a supported Co_4 cluster on bare θ-TaN(0001), Ta-terminated (no chemical reaction with the support) was studied in PBEsol (remark: the same calculation in r2SCAN+rVV10 missed its lab check; its magnetic state differs between methods), where its energy of the heaped or upright form less the flat-lying form equals 1.85 eV.

Within PBEsol, an anatase TiO$_{2}$ supercell of 16 formula units with 1 Ti replaced by Ca and 2 H added interstitially (most stable ordering identified (C2), optimized at zero stress, undistorted anatase axes labeled so that a ≤ b, single-domain state at 0 K and fixed strain) (remark: the same calculation in r2SCAN+rVV10 missed its lab check) is found to have a dielectric constant along b between fields of ±1 MV/cm of 53.5, a P$_{ind}$ along b (E = 1 MV/cm, stiffer sense) of 4.60 μC/cm2, an energy storage density at 1 MV/cm along b, in the stiffer direction of 2.29 J/cm³, a field-induced polarization at 1 MV/cm along b in the softer sense of 4.69 μC/cm2 and a stored energy density ∫E dP from 0 to 1 MV/cm along b, on the softer side of the P–E curve of 2.34 J/cm³.

Within HSE06, ZrO$_{2}$ (polar orthorhombic Pca2₁) doped with Zn on 3.12% of the cation sublattice and charge-balanced by vacancies on 1.56% of O sites (zero stress, single Zr$_{31}$ZnO$_{63}$ SQS, single domain, axis 1 ∥ long axis, axis 3 ∥ P (fluorite reference)) (remark: not checked against measurements) is found to have an elastic modulus C11 of 329 GPa, an elastic modulus C22 of 386 GPa, an elastic modulus C33 of 389 GPa, an elastic modulus C23 of 128 GPa, an elastic modulus C13 of 97 GPa and an elastic modulus C12 of 125 GPa.

Within ωB97M-V//ωB97X-D3(BJ), gaseous (CH3)2CHNC(CH3)NH (remark: not checked against measurements) is found to have an adiabatic ionization potential with rearrangement of the cation of 5.63 eV.

the gas-phase reaction Ta(NMe2)5 + H2O → Ta(NMe2)4(OH) + HNMe2 was studied in ωB97M(2)//PBE0-D3(BJ) (remark: not checked against measurements; the reactants first form a complex; the barrier from the reactants' complex may be much higher), where its ΔH‡ (298 K), one step, relative to separated reactants equals -15.6 kJ mol⁻¹.

Within r²SCAN ΔSCF on r²SCAN+rVV10 geometries, an N atom (bonded to 2 H and 2 C) of intact adsorbed HNMe2 on (111) face of TiN with a full O adlayer, one-third H-capped, occupying the positions of the missing next N layer (coverage = 1.08/nm2) (remark: not checked against measurements; an idealized termination; at best metastable, as a reacted form is lower; the hole is probably overscreened in this small cell) is found to have a core-level N 1s binding-energy shift (relative to N bonded to H and 2 C in gaseous HNMe2, after adding the adsorbate-free surface's work function) of 0.39 eV and a final-state (screening) part of the N 1s shift (relative to N bonded to H and 2 C in gaseous HNMe2, after adding the adsorbate-free surface's work function) of -2.00 eV.

Within DD-RSH-CAM, Fe on Al's site in ScAl7N8 in Cm (an ordered alloy, on the 2a site with 4 N neighbours at a mean 1.91 Å) (remark: less sure for a partly filled d or f shell; a charge may not be stable; this method missed its lab check) is found to have a transition level ε(+2/+1) measured from the VBM of 0.13 eV and a transition level ε(+2/+1) measured down from the CBM of 5.88 eV.

the bare Co(0001) surface was studied in r²SCAN on r²SCAN+rVV10 geometries, where its WF equals 5.01 eV.

Within RPBE//rev-vdW-DF2, PF(ad) → F(ad) + P(ad) on PtSi(011) (Si termination, b < a < c) is found to have an activation barrier relative to the adsorbed reactant of 0.37 eV.

a substrate-free film with 5 layers of cations cut parallel to (010) from a theta-phase Al$_{2}$O$_{3}$ crystal (C2/m) (indexing cell: 11.8 × 2.9 × 5.6 Å, adsorbates: none) was studied in r²SCAN+rVV10 (remark: not checked against measurements; it may have no barrier to the lower form; only metastable), where its magnitude of the in-plane relative cation–anion displacement in the middle of the slab equals 0.062 Å and its size of the out-of-plane polar shift between the cation and anion sublattices in the middle of the film equals 0.009 Å.

Within r²SCAN+rVV10, HfO$_{2}$ with the monoclinic P21/c structure, Cd acceptors on 3.12% of the cation sublattice, O-site vacancies (1.56%) providing charge compensation (stress-free, Hf$_{31}$CdO$_{63}$ SQS supercell, one configuration) (remark: not checked against measurements) is found to have a Hill-averaged bulk modulus of 193 GPa and a shear modulus (Voigt–Reuss–Hill average) of 99 GPa.

An O atom (bonded to 1 In, 1 Ga and 1 Zn; 2.98 Å from the defect) at an O vacancy (charge 0; the missing O was bonded to 2 In and 1 Ga; nearest metals In at 1.5 Å, Ga at 1.9 Å, Zn at 3.0 Å, In at 3.1 Å and Ga at 3.4 Å) in amorphous InGaZnO4 of low density (4.75 g/cm³) was studied in r2SCAN (remark: such values missed their lab check; a learned potential made the glass; includes a lasting rearrangement of the glass), where its ¹⁷O C_Q equals 5.02 MHz and its quadrupolar asymmetry parameter η$_{Q}$ equals 0.18.

Within HSE06 on r²SCAN+rVV10 geometries, Hf$_{0.5}$Zr$_{0.5}$O$_{2}$ in the polar orthorhombic Pca2_1 structure with La replacing 3.12% and Y replacing 3.12% of the cations, charge-balanced by vacancies on 1.56% of the O sites (fully relaxed, one Hf$_{15}$Zr$_{15}$LaYO$_{63}$ SQS, lowest unconstrained polarization switching pathway found for 32 f.u.) (remark: not checked against measurements) is found to have an energy barrier for polarization reversal of 35.8 meV per formula unit.

One impact of a neutral 25 eV Ar atom on pristine Mo(110) (incident along the normal, on a line that passes 1.56 Å from Mo at the top and 1.68 Å from Mo at the top, slab at 0 K) was studied in r²SCAN molecular dynamics (remark: one trajectory, not a mean), where its Ar projectile depth at deepest penetration (from the topmost host atom, positive downward) equals 0.00 Å, its minimum projectile–Mo separation during the impact equals 1.80 Å and its highest recoil energy among the slab's molybdenum atoms equals 5.07 eV.

a free-standing (011) film of 8 cation layers cut from monoclinic (P21/c) ZrO2 (with 2 H2O taken up on each face per 38 Å² cell) was studied in one-shot HSE06 on r²SCAN+rVV10 orbitals and geometries (remark: not checked against measurements; sensitive to the arrangement of H; the k-mesh can miss a band edge), where its ionisation potential averaged over the two faces equals 7.50 eV, its E$_{ea}$ averaged over the two sides equals 2.04 eV and its theoretical band gap (counting any surface states) equals 5.46 eV.

the gas-phase reaction GaMe2(NHtBu) → GaMe2 + NHtBu was studied in a collision-limit estimate on ωB97M-V//PBE0-D3(BJ) (remark: not checked against measurements), where its upper limit of log10 k∞ (k∞ in s⁻¹) at 200 °C equals -19.9, its upper limit of log10 k∞ (k∞ in s⁻¹) at 300 °C equals -12.9 and its upper limit of log10 k∞ (k∞ in s⁻¹) at 400 °C equals -8.0.

*CH$_{3}$CHCHC → *CH$_{2}$CHCHC + *H on the Al/Ir-terminated IrAl(110) facet was studied in harmonic transition-state theory on optB88-vdW//rev-vdW-DF2 (remark: the same calculation in rev-vdW-DF2 missed its lab check on barriers), where its 200 °C forward rate constant, log10(k/s⁻¹) equals 8.0, its 300 °C forward rate constant, log10(k/s⁻¹) equals 9.0, its 400 °C forward rate constant, log10(k/s⁻¹) equals 9.7 and its log10 of the reverse rate constant in s⁻¹ at 300 °C, per site at unit coverages equals 5.7.

An O atom (bonded to 3 In at 2.07 to 2.16 Å) in amorphous In-Ga-Zn oxide (In:Ga:Zn = 4:1:1) (defect-free, quenched sample 1) was studied in r²SCAN with semicore states (remark: such values missed their lab check; a learned potential made the glass), where its ¹⁷O C_Q equals 2.42 MHz.

Within r2SCAN, an In atom (bonded to 5 O at 2.07 to 2.17 Å) (the lower in coupling of 2 such) in amorphous In-Ga-Zn-O (In:Ga:Zn = 5:1:3) (melt-quench model no. 4, without defects) (remark: such values missed their lab check, which had only other elements; a learned potential made the glass; the sign means little, as η is near 1) is found to have a ¹¹⁵In nuclear quadrupole coupling constant (C_Q) of 195 MHz and a quadrupolar asymmetry parameter η$_{Q}$ of 0.93.

a Pca2_1 Hf$_{0.5}$Zr$_{0.5}$O$_{2}$ (001) slab in vacuum (2 cation layers) (polarization along c, alternating Hf and Zr planes, 1 F⁻ adsorbed on the positive surface and as many O replaced by F on the negative surface per 26 Å² cell) was studied in PBEsol on r²SCAN+rVV10 geometries (remark: not checked against measurements), where its polymorph energy of the bulk from which the slab was cut, measured from the monoclinic (P21/c) bulk equals 55.8 meV per cation.

Within RPBE + harmonic transition-state theory on rescaled r²SCAN geometries and vibrations, Cl$_\text{i}$ migration in RuAl (ruthenium monoaluminide) in Pm-3m (exposed to HCl and H$_{2}$ at 1 bar each, extrapolated from infinite dilution, ignoring compound formation) (remark: not checked against measurements; the small cell strains the saddle, raising its energy) is found to have a log10 permeability in atoms/(m·s) at 100 °C of -78.3, a log10 permeability in atoms/(m·s) at 400 °C of -35.7 and a log10 permeability in atoms/(m·s) at 800 °C of -15.9.

Within rev-vdW-DF2//r²SCAN+rVV10, the clean p(2×2)-reconstructed Ge(100) surface with asymmetric (buckled) dimers after uptake of 15.6 F atoms/nm² (1.28 nm² surface cell) (remark: a rebuilt layer, which a real surface needn't reach; r2SCAN+rVV10 missed its lab check on level shifts) is found to have a ΔE$_{vac}$ vs. the unmodified surface (referenced to the potential deep in the slab) of 2.68 eV.

Within CCSD(T)//ωB97X-D3(BJ), the formation of the Zn(OH)⁺/OH⁻ ion pair in electron collisions with free Zn(OH)$_{2}$ molecules (remark: not checked against measurements) is found to have a thermochemical onset at 0 K of 11.17 eV.

Within r2SCAN, the (41-51) TB in hcp-Ru is found to have a shortest Ru–Ru interatomic distance of 2.31 Å.